Formula, Space group, Method, "E_onset (direct absorption, α = 1/μm) [eV]", Computed onset energy in excess of the band gap E_g [eV], "E_onset (direct absorption, α = 10/μm) [eV]", Direct absorption coefficient at 589 nm [per μm], "Ideal solar cell efficiency η (thickness L = 0.5 μm, direct absorption) [%]"
C₁₂H₁₄Cl₄N₄O₂Pt, "P1̄, triclinic", r²SCAN+rVV10 shifted to the HSE06 gap, 2.82, 0.08, 3.00, 0.00, 5.7